H_i point defect near the interface of a-Hf0.5Zr0.5O2 on a-SiO2, 1.3 Å deep in the amorphous SiO2 measured from interface #1, number of bonds: 1 to O for charge +1 e, 1 to Si for charge -1 e by r2SCAN (remark: one site in one model; a metastable level in HSE06; the H stays a proton, with its electrons on the stack's own atoms; its depth differs with its charge; the same calculation in HSE06 missed its lab check) → 0/-1 CTL referenced to the VBM of amorphous Hf0.5Zr0.5O2 1.56 eV